Simulation summary

According to DFT (LDA), Ag3Al in R-3m, no. 166 (remark: doubtful: it includes the strain energy of another functional's geometry) has a formation energy of -0.04 eV/atom.
At the DFT-PBEsol level, Co4Ni3 in Immm shows a formation energy of 0.00 eV/atom.
At the DFT-PBEsol level, Cd3Se2Te in Imm2, no. 44 shows a formation energy of -0.50 eV/atom.
At the SCAN level, Cs3RbPb4Br12 in Im-3m (remark: doubtful: it includes the strain energy of another functional's geometry) shows a formation energy of -1.54 eV/atom.
According to DFT-PBEsol, RhCo3 in P4/mmm, no. 123 has a formation energy of 0.07 eV/atom.
According to PET-MAD-S 1.6+D3(BJ) (machine-learned potential), Al5InGa2Te2Se6 in Pm, no. 6 has a formation energy of -0.65 eV/atom.
According to DFT-PBEsol, Ca2GaGeAs in P21/m, no. 11 has a formation energy of -0.70 eV/atom.
At the DFT-PBEsol level, Ba3Fe2ZnO9 in P-3m1, no. 164 shows a formation energy of -1.92 eV/atom.